First-principles data

Crystal & Symmetry & Case & Theory & Remark & Result \\
\hline
Mg$_{3}$Be$_{2}$O$_{2}$N$_{2}$ & R$\bar{3}$m, #166 & - & DFT-HSE06 & - & ε$_{s}$ 10.6 \\
Ti2Fe7Al2Si & Immm & double counting: fixed, bands: r2scan, kelvin: 600 & r2SCAN+DMFT at 600 K with a fixed double counting & - & resistivity change with the assumed scattering rate scaled by 0.1 62 % \\
KNaLi2Mg2Si2S8 & P-4 & (001) surface & r2SCAN+rVV10 & perhaps lowered by a distortion & γ$_{surf}$ 0.65 J m-2 \\
HfSnO$_{4}$ & Cmmm, #65 & - & DFT-PBEsol & - & density 8.09 g/cm³; energy relative to competing phases 33 meV atom⁻¹ \\
MnNi$_{2}$Ge$_{3}$ & Pnma, #62 & (121) facet & DFT-r2SCAN & - & γ$_{surf}$ 1.30 J m-2 \\
AgRhSe$_{2}$ & R3m, #160 & - & r2SCAN+rVV10 & - & shear modulus 25 GPa; elastic modulus (E) 69 GPa \\
WC-type zirconium monosulfide & P$\bar{6}$m2, #187 & - & DFT-r2SCAN & - & bulk modulus B$_{0}$ 147 GPa \\
dilithium oxide & I4$_{1}$/amd, #141 & (100) facet & DFT-r2SCAN & - & γ$_{surf}$ 0.78 J m-2 \\
SrLa$_{2}$Si$_{2}$O$_{8}$ & R$\bar{3}$m, #166 & - & DFT-HSE06 & - & theoretical E$_{g}$^dir 5.54 eV \\
MgTi$_{2}$WN$_{4}$ & P6$_{3}$/mmc, #194 & wavelength: 633, thickness: 10 & PBEsol, for the best-conducting or the mean polarisation & above a zero of ε1 at 2.01 eV that is too damped to count & lowest plasmon energy for the electric field along the most conductive direction or averaged over directions 15.59 eV \\
Ba$_{4}$PdP$_{2}$ & I$\bar{4}$2d, #122 & - & DFT-HSE06 & - & theoretical E$_{gap}$ 0.99 eV \\
Ti$_{4}$WO$_{11}$ & C2/m, #12 & - & DFT-HSE06 & - & formation energy from the elements -2.91 eV atom⁻¹ \\
Mg$_{4}$WO$_{5}$ & R$\bar{3}$m, #166 & - & r2SCAN+U & - & density 6.35 g/cm³; energy relative to competing phases 283 meV atom⁻¹; N(E$_{F}$) 0.06 per eV per atom \\
Rb$_{4}$Ga$_{4}$Ge$_{19}$ & P$\bar{4}$3n, #218 & - & DFT-r2SCAN & - & theoretical E$_{gap}$ 0.90 eV \\
half-Heusler HfPdSn & - & - & DFT-r2SCAN & - & formation energy from the elements -0.77 eV atom⁻¹ \\
YNb$_{3}$O$_{6}$ & P6$_{3}$22, #182 & - & DFT-HSE06 & - & theoretical E$_{gap}$ 2.28 eV \\